hydroxylated monoclinic ZrO2(-111), with 4.5 bridging OH per nm², surface Zr atom (bonded to 6 O, and to Cl of the adsorbate; 1.2 Å below the adsorbate-free surface's top heavy atom) beside intact adsorbed TaCl5, coverage 0.75 per nm² | r²SCAN+rVV10 (remark: a bond of the surface opens) | shortest bond length Zr-O: 2.01 Å | longest bond length Zr-O: 2.42 Å | bond length Zr-Cl (to the adsorbate): 2.80 Å